Simulation summary

When antipolar orthorhombic (Pbca) Hf0.5Zr0.5O2 with Gd on 6.25% of the cation sites and compensating vacancies on 1.56% of the O sites (clamped to the polar phase's (111) plane at -2% biaxial strain, in its own lowest orientation, one quasi-random Hf15Zr15Gd2O63 cell) is calculated with r2SCAN+rVV10, the crystal volume per cation-sublattice site is 32.97 Å^3 and the in-plane film stress, averaged over the two in-plane directions (tensile > 0) is -8.1 GPa.
We ran RPBE on rescaled r2SCAN geometries on an I interstitial defect in Cu [No. 225] (I on the Cu site with the host atom pushed off it, p(I2) = 1 bar, assuming no compound formation) (remark: not checked against measurements; the small cell strains the interstitial, raising its energy) and found that its log₁₀ ceq (dissolved I atoms per host atom, T = 100 °C) is -80.4, its log₁₀ ceq (dissolved I atoms per host atom, T = 400 °C) is -46.1 and its log₁₀ ceq (dissolved I atoms per host atom, T = 800 °C) is -30.1.
When an O atom (bonded to 3 Al at 1.79 to 1.83 Å; 3.0 Å from the defect's centre; 2.3 Å into the amorphous Al2O3 from the interface) at an O dangling bond (backed by one Al) (charge +1; 0.2 Å into the amorphous Al2O3 from the interface) in a stack of amorphous Al2O3 on single-layer MoS2 is calculated with PBEsol ΔSCF on HSE06+D3(BJ) geometries (remark: atoms' shifts narrowly missed their lab check; one small model of the interface; atoms move off their sites), the O 1s core-level shift with respect to the mean binding energy in the interior of a-Al2O3 without the defect is 1.35 eV, the ΔE_init(O 1s) relative to the mean binding energy inside defect-free a-Al2O3 is 1.38 eV and the final-state term in ΔEB(O 1s), taking the interior mean of the defect-free amorphous Al2O3 as zero is -0.03 eV.
When a free-standing (001) slab of antipolar orthorhombic (Pbca) Hf0.5Zr0.5O2 with 2 cation layers (hkl relative to a 10.0 Å × 5.2 Å × 5.1 Å cell, alternating Hf and Zr cation planes, unpassivated) is calculated with HSE06 on r2SCAN+rVV10 geometries (remark: not checked against measurements; the film left that phase as it relaxed, and what it became depends on the search; the k-mesh can miss a band edge), the IP (surface with the higher vacuum level) is 8.54 eV, the ionisation energy on the lower-vacuum-level side is 7.84 eV, the electron affinity (EA) at the higher-vacuum-level face is 3.24 eV, the E_vac − E_CBM on the side where the vacuum level is lower is 2.53 eV and the calculated bandgap energy (counting any surface states) is 5.30 eV.
When Cu(cyclo[CCHCHCHCH]) adsorbed on Al-terminated θ-CuAl2(001) is calculated with optB88-vdW//rev-vdW-DF2 (remark: the same calculation in rev-vdW-DF2 missed its lab check), the formation energy (reference species: Cu(s), CH4(g), H2(g)) is 5.47 eV.
When [Ca(C5H7O2)(H2O)5]⁺(aq) (pentagonal bipyramidal, singlet, ligand bound by 2 carbonyl O; ligand, in any protonation state: acetylacetonate) is calculated with B3LYP-D4/C-PCM with no outer waters, the length of the O–H bond to the most positive H atom is 0.969 Å, the E_ZPE is 597.5 kJ/mol and the CN_Ca is 7.
We ran ωB97M-V//ωB97X-D3(BJ) on HfCl2(NH2)⁻(g) → HfCl(NH2)(g) + Cl⁻(g) (remark: not checked against measurements; the spin-orbit correction may lower a closed shell slightly too much) and found that its dissociation energy D_0 is 2.49 eV.
We ran HISS on a Ga-site vacancy in beta-Ga2O3 (Ga site surrounded by 4 O atoms averaging 1.84 Å away, m_tot(q = -1) = 2 μB, m_tot(q = -2) = 1 μB, q = -2 not in its ground-state configuration) (remark: one charge is never the lowest (negative U); such values missed their lab check) and found that its free-to-bound emission linewidth at 0 K (electron capture in charge state -1) is 0.59 eV.
We ran ωB97M-V without VV10//ωB97X-D3(BJ) on gaseous HfI3 (name: hafnium triiodide) and found that its dipole moment μ is 0.01 D.
We ran PBEsol on the silicon impurity atom on the (110) facet of Mo [No. 229] ((5 4 -1) vicinal slab, no reconstruction, steps ∥ [1-11], terraces 11.5 Å across, 1 Si/8.1 Å of step, Si-for-Mo substitution in the surface layer at the step foot) and found that its height h above the ideal (unrelaxed) step edge is -2.14 Å, its lateral offset from the unrelaxed step edge toward the lower terrace is 1.40 Å and its minimum Si-Mo distance is 2.65 Å.
When the reaction 3 Ni(acac)2(g) + AlCl3(g) + 9/2 H2(g) → Ni3Al(s) + 6 CH3CCC(CH3)O(g) + 3 HCl(g) + 6 H2O(g) (acac: acetylacetonate) is calculated with r2SCAN+rVV10//rev-vdW-DF2 (remark: this method missed its lab check, putting depositions too far uphill), the E_elec(products) − E_elec(reactants) is 14.02 eV, the reaction Gibbs energy at 200 °C with all gaseous species at partial pressures of 1 bar is 7.15 eV, the reaction Gibbs energy at 300 °C with all gaseous species at partial pressures of 1 bar is 5.73 eV and the reaction Gibbs energy at 400 °C with all gaseous species at partial pressures of 1 bar is 4.33 eV.
When antisite Ti on the Al sublattice in Al3Ti [No. 139] (D0_22-ordered, aluminum site at Wyckoff 2b) is calculated with r2SCAN + defect scattering theory (remark: not checked against measurements), the isotropic average of the dilute-limit defect resistivity per at.% is 7.25 μΩ cm per at.%, the residual resistivity increase per at.% of defects along [100], dilute limit is 6.35 μΩ cm per at.% and the Δρ0,c per at.% in the dilute limit is 9.05 μΩ cm per at.%.
We ran B3LYP-D4/C-PCM with no outer waters on the aqueous [PO4]³⁻ ion (tetrahedral, spin multiplicity 1) and found that its maximum harmonic vibrational wavenumber is 947 cm⁻¹.
We ran r2SCAN ΔSCF on r2SCAN+rVV10 geometries on a surface Al atom (bonded to 6 Ru and 3 Al, and to 2 C and Co of the adsorbate; 0.2 Å below the adsorbate-free surface's top heavy atom) beside intact adsorbed dicobalt hexacarbonyl tert-butylacetylene on bare, unpassivated (110) RuAl (1.00 nm⁻² coverage) (remark: its lab check passed, but had no case like this; its calibration, in a metal, may not carry over; at best metastable, as a reacted form is lower) and found that its binding energy of the Al 2p3/2 photoemission line (zero at the Fermi level, calibrated using one measured line) is 72.32 eV.
We ran HSE06 on a Hf-site vacancy in monoclinic HfO2 [No. 14] (spin-polarized, total moment 1 μB at charge state -1 and 0 μB at charge state -2, not the lowest-energy structure but a metastable one at charge state -2) (remark: one charge is never the lowest (negative U); the host also self-traps holes; such energies were too low in their lab check) and found that its vertical emission energy for recombination of a valence band hole with the defect in charge state -2 is 0.70 eV and its vertical valence-band-to-defect transition energy, initial charge -1 is 4.36 eV.
We ran r2SCAN on europium-doped HfO2 in the polar Pca2_1 phase, Eu on 12.5% of cation sites with compensating V_O on 3.12% of O sites (stress-free, one Hf28Eu4O62 SQS, monodomain, 1 = long axis, 3 = polarization direction with fluorite as the nonpolar reference) (remark: not checked against measurements) and found that its piezoelectric coefficient d33 is -1.0 pm/V, its piezoelectric coefficient d31 is -0.7 pm/V, its piezoelectric coefficient d32 is -2.4 pm/V, its piezoelectric coefficient d15 is 1.0 pm/V, its piezoelectric coefficient d24 is 7.9 pm/V and its clamped-film piezoelectric coefficient d33,f along c is -2.05 pm/V.
We ran r2SCAN on HSE06 geometries on a Fe dopant on a Ga site in InGaZnO4 [No. 10] (Ga and Zn ordered in rows, charge +1, spin 2, about Cs symmetry, nucleus: O with 1 Fe at 1.89 Å, 1 Ga at 1.92 Å and 1 Zn at 2.02 Å, 1.89 Å from the atom with the most spin, mean of 2 alike) (remark: in a test radical the isotropic part was over 25% off the all-electron value) and found that its isotropic ¹⁷O hyperfine constant A_iso is -15.9 MHz and its b(¹⁷O) in A∥ = a + 2b is -1.78 MHz.
When α-PbO2-type TiO2 with 4 Zr for Ti in 8 formula units (one quasi-random cell, stress-free, space group P1) is calculated with r2SCAN+rVV10 (remark: not checked against measurements; the α-PbO2-type cell is partly reconstructed; the α-PbO2-type cell's phonons weren't tested), the length of the shortest cell axis is 4.813 Å, the median of the lattice constants a, b and c is 5.025 Å, the length of the longest unit-cell vector is 5.425 Å, the volume per f.u. is 32.75 Å^3 and the largest atomic shift from an ideal position is 0.55 Å.
When the band of the antisymmetric deformation of SiH3 bonded to Si (2 modes per cell) at the reacting site after the step SiH4(g) → SiH3* + H* (at two bonded surface atoms (bare Si and bare Si)) on (110)-oriented silicon with hydrogen surface termination outside the reaction site (lateral cell size 1.3 nm²) is calculated with PBEsol (remark: not checked against measurements; the product may have lower forms; rough, from few k-points), the in-plane IR intensity per cell (x + y) is 150 km/mol.
We ran DD-r2SCAN on a pair made of a H interstitial defect and a Ga dopant on a Si site in low quartz (SiO2) (spin-polarized, total moment 1 μB at charge state -1 and 0 μB at charge state -2, not the lowest-energy structure but a metastable one at charge state -1) (remark: one charge is never the lowest (negative U); the pair isn't bound at some charges; such values missed their lab check) and found that its reorganisation energy λ for q = -1, starting at the q = -2 equilibrium geometry is 2.77 eV and its reorganisation energy λ for q = -2, starting at the q = -1 equilibrium geometry is 2.60 eV.
We ran r2SCAN with HSE06 band edges on Ba on C's site in 3C-SiC [F-43m] (in the growth that favours it most, with chemical potentials relative to the elements of -0.74 eV for Ba and -0.28 eV for C) (remark: not converged with the cell's size; not checked against measurements) and found that its E_f(q = +2, EF = E_VBM) is 9.05 eV, its E_f(q = +1, EF = E_VBM) is 10.76 eV and its formation energy with the Fermi level at midgap is 11.28 eV.
When the reaction Ti(C6H6)2(g) + 1/2 [Al(N(CH3)2)3]2(g) + 33/2 H2(g) → TiAl(s) + 3 CH3NCH2(g) + 12 CH4(g) is calculated with ωB97M-V with measured sublimation enthalpies and rev-vdW-DF2's formation energy of the solid (remark: this method missed its lab check), the reaction enthalpy at 298 K is -7.92 eV.
We ran PBEsol on TiSi2 [No. 70] (C54 structure, axes b < a < c, in compression along [001], other stresses relaxed) and found that its σ_true (compression positive) at compressive strain ε = 0.8% is 3.47 GPa, its σ_true (compression positive) at compressive strain ε = 2% is 8.96 GPa, its σ_true (compression positive) at compressive strain ε = 4% is 18.8 GPa, its σ_true (compression positive) at compressive strain ε = 6% is 29.4 GPa, its σ_true (compression positive) at compressive strain ε = 8% is 40.7 GPa and its σ_true (compression positive) at compressive strain ε = 10% is 52.8 GPa.
When F on O's site in HfSiO4 [I41/amd] (charge 0, spin 1/2, about Cs symmetry, nucleus: O with 1 Si at 1.65 Å and 2 Hf at 2.15 to 2.18 Å, 2.65 Å from the atom with the most spin) is calculated with DD-PBE0 on HSE06 geometries (remark: this charge is never the stable one; the sign means little, as η is near 1), the ¹⁷O CQ is -2.72 MHz.